DFT results

InP(110) surface without adsorbates, neutral Ga atom on In's site, 1.47 nm² surface cell / RPBE//r²SCAN+rVV10 (remark: r2SCAN+rVV10 missed its lab check) / segregation energy from the sixth atomic layer to the top atomic layer (negative if favourable) 0.04 eV / segregation energy from the sixth atomic layer to the second atomic layer (negative if favourable) 0.00 eV / segregation energy from the sixth atomic layer to the third atomic layer (negative if favourable) -0.02 eV / segregation energy from the sixth atomic layer to the fourth atomic layer (negative if favourable) 0.00 eV
low quartz (silicon dioxide), copper-sulfur pair (Cuᵢ–S_{O}), most favourable atomic arrangement for each defect charge / DD-r²SCAN (remark: not checked against measurements) / relaxation volume (charge +1, Fermi level at the valence band top) 29.3 Å³ / relaxation volume (charge +1, Fermi level at the conduction band bottom) 49.9 Å³ / slope of the formation energy with tensile biaxial strain in the (001) plane (charge +1, Fermi level at the valence band top) -128 meV/% / slope of the formation energy with tensile strain under uniaxial stress along [100] (charge +1, Fermi level at the valence band top, minimum over orientations) -63 meV/% / slope of the formation energy with tensile strain under uniaxial stress along [100] (charge +1, Fermi level at the valence band top, maximum over orientations) -49 meV/%
rearranged form of amorphous HfO2 with F, then modified (O replaced by 2 F: 5.0 per nm²), recoil ejection of HfF5 from the surface, kick along the outward normal to the group HfF5 as a whole with ligands that it shared with its neighbours, which has 2 Hf-F and 4 F-Hf bonds to the surface and whose Hf lies 1.82 Å below the highest atom, 1.19 nm² cell at 0 K, one trajectory after a recoil of 7.741 eV, the departing fragment being the kicked atoms with any ligands that hung on them, less any that have broken away / r²SCAN molecular dynamics (remark: may be off, as the trajectory didn't conserve energy well; a learned potential made the glass) / magnetic moment within the departing fragment's atomic spheres (at 23.04 fs) 0.00 μB / magnetic moment within the departing fragment's atomic spheres (at 53.04 fs) 0.00 μB / magnetic moment within the departing fragment's atomic spheres (at 89.04 fs) 0.00 μB / magnetic moment within the departing fragment's atomic spheres (at 140.04 fs) 0.00 μB / magnetic moment within the departing fragment's atomic spheres (at 212.04 fs) 0.00 μB / magnetic moment within the departing fragment's atomic spheres (at 314.03 fs) 0.00 μB
reaction of adsorbed H₂O with adsorbed O to give 2 adsorbed OH on Rh(100) / harmonic transition-state theory on rev-vdW-DF2 (remark: this method missed its lab check on barriers; the saddle is mainly another motion than the bond's breaking) / log10 of the forward rate constant in s⁻¹ (200 °C, per site at unit coverages) 11.4 / log10 of the forward rate constant in s⁻¹ (300 °C, per site at unit coverages) 11.2 / log10 of the forward rate constant in s⁻¹ (400 °C, per site at unit coverages) 11.1
Ca/Nb co-doped rocksalt GaN with 8.33% Ca and 4.17% Nb on the cation sites, no applied stress, one SQS realization with cell contents Ga₄₂Ca₄Nb₂N₄₈ / LDA (remark: not checked against measurements) / lattice constant a 4.258 Å
reaction Ru(C2H5)Cp(CO)2* → Ru(C2H5)Cp(CO)* + CO* on Ru(10-15) precovered with 8.9 O per nm², surface cell area 1.69 nm² / harmonic transition-state theory on optB88-vdW//rev-vdW-DF2 (remark: the same calculation in rev-vdW-DF2 missed its lab check on clean surfaces' barriers; the layer rearranges into a higher form than its reference, and a lower one may exist; the layer has a lower arrangement that the search missed; the barrier may be too high, as the path starts above the reactants' lowest state; the search may have missed a lower arrangement of the layer; may be too fast, as any rise to the separated fragments isn't counted) / log10 of the forward rate constant in s⁻¹ (200 °C) 5.9 / log10 of the forward rate constant in s⁻¹ (300 °C) 7.0 / log10 of the forward rate constant in s⁻¹ (400 °C) 7.9
Cr at the Σ13 (510)[001] symmetric tilt grain boundary in bcc Mo, substituting for Mo 3.0 Å from the boundary plane, one solute atom per 0.76 nm² / r2SCAN (remark: this method missed its lab check) / segregation energy from a substitutional site in bulk Mo (negative if bound) -0.12 eV
AlN(10-10) surface with every topmost Al capped by one NH₂ and every topmost N by one H, C atom (in C3H10AlN2O; bonded to H, O and 2 C) of the adsorbed product of the step N-AlMe(OiPr)* + N2H4 → N-Al(OiPr)(NHNH2)* + CH4 (earlier: AlMe2(OiPr) monomer binds at N-H and loses Me as CH4), adsorption density 1.08 nm⁻² / r²SCAN on r²SCAN+rVV10 geometries (remark: the product may have lower forms) / Bader charge of C (ground state) 0.62 e / Bader charge of C (with the core hole, counting its charge) -0.52 e / adsorbate's gain of Bader electrons with the core hole (which overstates the charge transfer) 0.11
In-Ga-Zn oxide (amorphous, 1:1:4 metal atomic ratio), O atom (bonded to 2 In and 2 Zn at 1.91 to 2.18 Å), defect-free, melt-quenched sample 5 / r2SCAN (remark: such values missed their lab check; a learned potential made the glass; the sign means little, as η is near 1) / quadrupole coupling C_Q of ¹⁷O 2.22 MHz / field-gradient asymmetry η 0.98
bare MgO(100), etch step PF3(g) → F (on 2 Mg) + PF2 (on 2 Mg and 1 O), with the surface's Mg-O parted (PF3 breaking its P-F bond), 1.41 nm² cell / RPBE//r²SCAN+rVV10 (remark: not checked against measurements; the path starts from an adduct; the saddle covers only a later part of the step; the saddle may be that of another motion) / activation barrier (from the start of the path) 0.78 eV / transition-state energy (relative to the separated reactants) 0.40 eV
wurtzite GaN (space group P63mc), As on N's site next to As on N's site, charge +1, spin 1/2, about Cs symmetry, nucleus: Ga with 3 N at 1.92 Å and 1 As at 2.34 Å, 2.34 Å from the atom with the most spin, mean of 2 alike / HSE06 (remark: the isotropic part lacks core polarization) / principal ⁶⁹Ga hyperfine value (smallest in size) 81.0 MHz / principal ⁶⁹Ga hyperfine value (middle in size) 82.1 MHz / principal ⁶⁹Ga hyperfine value (largest in size) 161 MHz
tetragonal hafnium orthosilicate (space group I4₁/amd, #141), vacancy-lanthanum pair (v_{O}–La_{Hf}), charge +2, spin 1/2, about C1 symmetry, nucleus: Si with 4 O at 1.61 to 1.65 Å, 2.88 Å from the atom with the most spin / DD-PBE0 on HSE06 geometries (remark: the defect's images may have set the spin's place; the isotropic part lacks core polarization) / isotropic ²⁹Si hyperfine coupling a 11.6 MHz / axial ²⁹Si hyperfine coupling b (A∥ = a + 2b) -0.52 MHz